Ga₂Ni₃Ti₃B [Amm2, No. 38] / SevenNet-l3i5 (machine-learned potential) (remark: doubtful: it relaxed to a cell whose proportions differ from the given one's by over 8%) / G_Hill: 46.24 GPa / Young's modulus E in the Hill approximation: 125.4 GPa
MnCdS₂ [P3m1, No. 156] / DFT-PBE / cell volume per atom: 24 Å³ per atom
wurtzite HgSe / PBE0 / computed VBM–CBM gap: 0.0 eV; vs measured: HgSe (F-43m): band gap 0.0 eV (zero-gap material)
L10 GaMn, +1.5% (001) biaxial strain / LAK / net spin moment: 1.6 μB per atom
NiRuGdSi₂ [I4̄m2, No. 119], +2.25% [001] uniaxial strain / DFT-PBE / mean ε_trans: -0.588 %
Nb₂SrBa₃O₉ [P3̄m1, No. 164], -1% [0001] uniaxial strain / AM05 / computed VBM–CBM gap: 3.0 eV
Ti₂ZrHfS₈ [Pm, No. 6], -3.6% (001) biaxial strain / GFN1-xTB (tight binding) (remark: doubtful: it relaxed to a cell whose proportions differ from the given one's by over 8%) / computed VBM–CBM gap: 0.2 eV
Ga₃InP₂As₂ [Pmm2, No. 25], +0.5% (001) biaxial strain / PBE0@PBE / computed VBM–CBM gap: 2.1 eV